Calculated properties

r2SCAN+rVV10 run on boron nitride (space group P-6m2, hexagonal) finished: lattice constant a = 2.500 Å, lattice constant c = 6.507 Å [lab value: a = 2.504, c = 6.674 Å (α-BN, graphite type)]
r2SCAN run on wurtzite aluminum phosphide, Pb at the Al position (Pb_Al), 1 out of 18 finished: lattice constant a = 3.895 Å, lattice constant c = 6.381 Å, mean distance from the doped site to its 4 nearest neighbours = 2.660 Å, change in volume per atom = 2.235 %
PBEsol run on NiO (space group Fm-3m), Al substituting for Ni, 12.5% Al (remark: not the ground state) finished: lattice constant a = 4.107 Å, mean distance from the doped site to its 6 nearest neighbours = 1.928 Å, change in volume per atom = 0.781 %
PBEsol run on gallium phosphide, Ge at the P position (Ge_P), 12.5% Ge substitution finished: lattice constant a = 5.469 Å, mean distance from the doped site to its 4 nearest neighbours = 2.395 Å, change in volume per atom = 1.646 %